gaseous SnCl2(OH)2⁻, doublet, anion of: dichlorodihydroxotin / ωB97X-D3(BJ) / ZPE: 0.772 eV / lowest harmonic wavenumber ν̃_min: 74 cm⁻¹ / highest harmonic vibrational frequency: 3870 cm⁻¹